Calculated properties

Crystal & System & Functional & Remark & Result \\
\hline
S on Si's site with added H near the interface of HfO2/SiO2 on Si0.75Ge0.25(001) strained to Si & 2.5 Å into the Si0.75Ge0.25 from interface 1, the upper (001) face of Si0.75Ge0.25 against SiO2 & HSE06 & one site in one model; includes a wider rearrangement of the stack; this method missed its lab check & trap energy E$_T$ − E$_V$ for the 0/-1 transition, with respect to the Si$_{0.75}$Ge$_{0.25}$ valence band 0.88 eV \\
interstitial H near the interface of SiO2 on relaxed Si0.75Ge0.25(001) & 0.2 Å into the Si0.75Ge0.25 from interface 1, bonded to 2 Si at charge +1, bonded to 1 Si at charge -1 & TASK & one site in one model; a metastable level in HSE06; the same calculation in HSE06 missed its lab check & trap energy E$_T$ − E$_V$ for the +1/0 transition, with respect to the Si$_{0.75}$Ge$_{0.25}$ valence band 0.72 eV \\
N on Si's site near the interface of pseudomorphic Si0.75Ge0.25 on Si(001) & 7.9 Å from interface 1 on the Si$_{0.75}$Ge$_{0.25}$ side, at a site with 1 Ge and 3 Si nearest neighbours & HISS & one site in one model; the same calculation in HSE06 missed its lab check & trap energy E$_T$ − E$_V$ for the +1/0 transition, with respect to the Si$_{0.75}$Ge$_{0.25}$ valence band 0.19 eV; trap energy E$_T$ − E$_V$ for the 0/-1 transition, with respect to the Si$_{0.75}$Ge$_{0.25}$ valence band 0.84 eV \\